First-principles data

formula & space group & theory & result \\
\hline
intermetallic TiCoGa & P-62m & r²SCAN & worst-axis ρ_0λ 33.3 ×10⁻¹⁶ Ω m²; current spin polarization 11 % \\
gold indium antimonide Au3In3Sb & R-3 & r²SCAN & CIE L* 90; a* value 1; CIE b* 1; C*_ab 1 \\